| Formula | Space group | System | Method | Remark | Result |
|---|---|---|---|---|---|
| CeK3P2S8 | #14 | (010)-oriented surface, top layer K, then K and S, from the bulk band edges | r2SCAN+rVV10 | - | VBM depth below vacuum 3.62 eV |
| MnInAlTe4 (manganese indium aluminum telluride) | #82 | (100)-oriented surface, top layer a half layer of Te, then MnInAl | r2SCAN+rVV10 | - | E − E_VBM of occupied surface states 0.52 eV; isotropic surface stress f (tensile positive) 0.0 N/m |
| MnAg2P2S6 | #15 | - | r2SCAN+rVV10 | - | calculated monolayer energy gap 2.31 eV |
| Nb3Ga2 intermetallic | #127 | (211)-oriented surface, top layer a half layer of Nb, then Nb and 2 Ga | r2SCAN meta-GGA | - | work function φ 4.35 eV |
| BeAg2SiTe4 | #82 | neutral Be vacancy, Be-rich regime | r2SCAN+rVV10 | - | defect formation energy (no ionic relaxation) 1.86 eV; ΔM_tot 0.0 Bohr magnetons |
| CuMoF6 (copper molybdenum fluoride) | #2 | (010)-oriented surface, top layer F, then F and F | r2SCAN+U | - | local magnetic moment of the topmost Cu atoms 0.73 Bohr magnetons; local magnetic moment of the topmost Mo atoms 0.98 Bohr magnetons |
| Na2HgO2 (sodium mercury oxide) | #139 | O vacancy | DD-RSH-CAM | further charges may be stable | donor level (+/0) above Ev 2.74 eV; donor ionization energy (+/0) 1.86 eV |
| HfSi2O6 | #15 | (110)-oriented surface, top layer O, then HfO, from the bulk band edges | r2SCAN meta-GGA | - | VBM depth below vacuum 7.48 eV |
| 21R-silicon carbide | #160 | B atom occupying a Si lattice site, 3a site, fractional coordinates 0, 0, 0.24, growth limit where the defect forms most readily | r2SCAN with HSE06 band edges | further charges may be stable | defect formation energy at the valence band maximum (q = -1) 2.98 eV |
| Sr2ZnMoO6 (strontium zinc molybdenum oxide) | #87 | - | r2SCAN meta-GGA | - | formation enthalpy -2.59 eV atom⁻¹ |
| Cd0.75Zn0.25S | P63mc | random alloy | r2SCAN+rVV10 | - | average Cd–S bond length 2.53 Å; average Zn–S bond length 2.35 Å |
| diamond-cubic germanium | - | substitutional Sn next to substitutional In | HSE06 hybrid DFT | - | defect magnetic moment μ in the q = -1 state 0 Bohr magnetons |
| Li2RuSnN | P4/mmm | - | r2SCAN meta-GGA | - | calculated band gap with SOC 0.00 eV |
| Zr2Co2In intermetallic | #127 | Co–In antisite pair, charge: 0 | r2SCAN meta-GGA | - | ΔE for site exchange of a nearby atom pair 1.79 eV |
| CaPtGa intermetallic | #62 | (100)-oriented surface, top layer Ca, then Ga | r2SCAN meta-GGA | - | γ_surf 1.07 J/m^2 |
| Ta5GeB2 | I4/mcm | (110) surface, ending in half a plane of Ta over Ta2Ge2 | r2SCAN meta-GGA | - | work function φ 4.00 eV |